Calculated properties

Tb3Ni6Al2 [Im-3m] / r2SCAN meta-GGA / Tb 5d orbital occupancy per atom: 2.3 / DOS-weighted average of E − E_F over occupied Tb 5d states: -2.48 eV / Ni 3d orbital occupancy per atom: 8.9 / DOS-weighted average of E − E_F over occupied Ni 3d states: -2.07 eV / Al 3p orbital occupancy per atom: 2.4 / DOS-weighted average of E − E_F over occupied Al 3p states: -3.17 eV